## Y₅RhIn₂ in Pbam
r²SCAN results
volume: 27.2 Å3/atom

## Hf3Zr3In2 in Pmmm
r²SCAN results
volume: 21.9 Å3/atom

## CsV₃F₉ in P6/mmm
r2SCAN+U results
volume: 14.9 Å3/atom

## LiBrF₆ in C2/m
r2SCAN+rVV10 results
volume: 12.2 Å3/atom

## HfNbCAs in P6̄m2
r²SCAN results
volume: 15.0 Å3/atom

## RbSbS3 in P21
r2SCAN+rVV10 results
volume: 29.3 Å3/atom

## AgGa₂ in P3̄m1
r²SCAN results
volume: 17.2 Å3/atom

## Ni3Al2 in Fdd2
r²SCAN results
volume: 11.5 Å3/atom